Calculated properties

Formula & Symmetry & System & Functional & Remark & Result & observed \\
\hline
HgIn2Te & R-3m & - & G0W0 from HSE06 with spin-orbit coupling & - & E_inv (G0W0, negative for inverted bands) 1.03 eV; G₀W₀ margin of the topological class 1.03 eV & - \\
MnCoSi2 & P21 & (110) surface plane, no spin & GGA-PBEsol & - & γ_surf 2.57 J/m² & - \\
Fe2NiB & I-4 & - & PBEsol+DMFT at 600 K with a fixed double counting, paramagnetic & - & charge gap of the paramagnetic DMFT solution 0.0 eV; DMFT quasiparticle mass enhancement m*/m_b 2.93; DMFT-calculated electronic heat capacity coefficient per f.u. 66.7 mJ/(mol K²); largest equal-time local moment ⟨m_z²⟩^(1/2) from dynamical mean-field theory (DMFT) 2.29 μ_B; largest dynamically screened local magnetic moment along a single axis in the paramagnetic phase (DMFT) 1.63 μ_B & - \\
Al8As7P & F-43m & - & HSE & - & density 3.54 g/cc; E_compound − E_competing phases 4 meV/atom & - \\
Rb2S3 & Cmc21 & (001) surface & r²SCAN+rVV10 & - & γ_surf 0.27 J/m² & - \\
theta-Ni2Si & P63/mmc & (11-24) surface plane, no spin & r²SCAN & - & E_vac − E_F 4.93 eV & Ni2Si (Pnma): work function = 4.94 eV \\
Fe5Pt3 & Cmmm & - & r²SCAN & - & largest local moment 3.22 μ_B; volume magnetization μ_0M 1.77 T; abs(P(E_F)) 54 %; FM stabilisation energy against the most favourable competing order 91 meV per magnetic atom & - \\
Mn3Pt & P63/mmc & - & r²SCAN & - & modulus of elasticity in shear 66 GPa; Young's modulus E 167 GPa & - \\
Mn2Si & I4/mmm & - & OFR2 & - & total magnetic moment per atom 0.00 Bohr magnetons per atom & - \\
Zr2MnFe3 & R-3m & (02-21) surface & r²SCAN & - & E_vac − E_F 3.79 eV & - \\
BaCa2MgSi2O8 & P-3 & - & HSE & - & theoretical band-gap energy 6.94 eV & - \\
CaTi3Bi4 & Fmmm & - & ab initio molecular dynamics (r²SCAN, at a learned potential's melting point) & - & solid-phase volume V_s at the calculated T_m (AIMD) 26.02 Å^3/atom & - \\
Li2MgSi & P-43m & - & HSE & - & theoretical min. direct gap 0.61 eV & - \\
La3CoCu & P-1 & - & PBEsol+DMFT at 600 K with a fixed double counting, paramagnetic & - & charge gap of the paramagnetic DMFT solution 0.0 eV; DMFT quasiparticle mass enhancement m*/m_b 1.10; DMFT-calculated electronic heat capacity coefficient per f.u. 12.4 mJ/(mol K²); largest equal-time local moment ⟨m_z²⟩^(1/2) from dynamical mean-field theory (DMFT) 1.43 μ_B; largest dynamically screened local magnetic moment along a single axis in the paramagnetic phase (DMFT) 0.10 μ_B & - \\
Li2SiO3 & Cmc21 & - & derived from r²SCAN and from AFQMC on cohesion (with the RPA's size correction) & - & cohesive energy density from auxiliary-field quantum Monte Carlo 0.564 eV/Å³ & - \\
CaGeTe2 & P4/mmm & - & r²SCAN & - & total magnetic moment per atom 0.00 Bohr magnetons per atom & - \\
tetradymite-type Sb2Te2Se & R-3m & - & r²SCAN+rVV10 & - & modulus of elasticity in shear 20 GPa; Young's modulus E 49 GPa & - \\
Cs2HfO3 & Cmcm & - & HSE & - & theoretical band-gap energy 5.43 eV & - \\
BeZnSn2As4 & I-4 & - & r²SCAN & - & total magnetic moment per atom 0.00 Bohr magnetons per atom & - \\
CrWO4 & Cmmm & - & r²SCAN & - & total magnetic moment per atom 0.00 Bohr magnetons per atom & - \\
SmMn2Ge2 & I4/mmm & double counting: fixed, kelvin: 600 & PBEsol+DMFT at 600 K with a fixed double counting & 4f levels left out & magnetic-ion contribution to the states at the poorer edge of the DMFT gap (0 if there is no gap or a wide band sets it) 0.00 % & - \\
Ag2HgSnSe2S2 & Pc & - & G0W0 from r²SCAN (with r²SCAN's spin-orbit coupling added) & - & theoretical direct bandgap E_g,dir (G0W0 with SOC) 0.57 eV; theoretical offset of the smallest direct gap above the band gap in G0W0 with SOC 0.00 eV & - \\
chalcopyrite CdSnP2 & I-42d & - & HSE & - & total magnetic moment per atom 0.00 Bohr magnetons per atom & - \\
α-Na3AlH6 & - & (100) surface plane & r²SCAN & - & γ_surf 0.46 J/m² & - \\